First-principles data

DFT-r2SCAN run on Al at the Σ11 symmetric tilt grain boundary of bcc Mo with boundary plane (113) and tilt axis [1-10], Mo substitutional site, 1.5 Å off the boundary plane, 1 solute/0.99 nm² (remark: this method missed its lab check) finished: segregation energy from a substitutional site in bulk Mo (negative if bound) = -0.14 eV